1. ZnO in the flat-layer P6_3/mmc-type hexagonal structure (planarity imposed), 8.33% of cation sites occupied by Ca, lattice-matched in plane to wurtzite (0001), biaxially strained by -2%, one SQS supercell (Zn44Ca4O48): GGA-PBEsol (remark: not checked against measurements) energy relative to the wurtzite film 293.2 meV per formula unit
2. layered hexagonal (held flat) AlN with Mg on 16.7% of the cation sites and Zr on 16.7% of the cation sites, clamped to the wurtzite phase's (0001) plane at +3% biaxial strain, one quasi-random Al32Mg8Zr8N48 cell: r²SCAN (remark: not checked against measurements) energy relative to the wurtzite film 99.0 meV per formula unit
3. layered hexagonal (held flat) ZnO with Ca on 25% of the cation sites, clamped to the wurtzite phase's (0001) plane at 0% biaxial strain, one quasi-random Zn36Ca12O48 cell: DFT-LDA (remark: not checked against measurements) energy relative to the wurtzite film 171.0 meV per formula unit
4. Al0.75Sc0.25N:O in the held-flat layered hexagonal structure, O on 6.25% of anion sites, compensating cation vacancies on 2.08% of cation sites, lattice-matched in plane to wurtzite (0001), biaxially strained by -2%, one SQS supercell (Al35Sc12N45O3): GGA-PBEsol (remark: not checked against measurements) energy relative to the wurtzite film 382.3 meV per formula unit